Calculated properties

Within HSE06 ΔSCF on r2SCAN geometries, substitutional selenium on the phosphorus site in GaP (charge +1, atom: P with 4 Ga at 2.34 to 2.37 Å, 3.9 Å from the defect) (remark: such values missed their lab check, which had only other elements; one k-point can split like atoms by about 0.3 eV) is found to have a P 2p BE shift vs. pristine crystal of 0.34 eV.